Calculated properties

crystal, theory, remark, thermochemical reaction threshold ΔE(0 K) [eV]
gas-phase DEA reaction e⁻ + SrH → Sr + H⁻, CCSD(T)//ωB97X-D3(BJ), not checked against measurements, 0.90
gas-phase ion-pair formation e⁻ + TiCl3(StBu) → TiCl3⁻ + StBu⁺ (rearranged) + e⁻, PBE0-D3(BJ)//ωB97X-D3(BJ), not checked against measurements, 6.97